First-principles data

An O atom (bonded to 2 In and 1 Ga; 2.86 Å from the defect) at an O vacancy holding two H (charge 0; as two H on metals; the missing O was bonded to 2 In and 1 Ga; nearest metals In at 2.0 Å, Ga at 2.0 Å, In at 2.9 Å, Ga at 3.6 Å and Ga at 3.9 Å) in amorphous form of InGaZnO4 was studied in DFT-r2SCAN (remark: not checked against measurements; a learned potential made the glass; includes a lasting rearrangement of the glass; with the core hole its sign may differ), where its initial-state O 1s binding-energy shift (relative to its element's mean in the defect-free film) equals -0.14 eV and its initial-state O 1s binding-energy shift (relative to the same atom without the defect) equals -0.25 eV.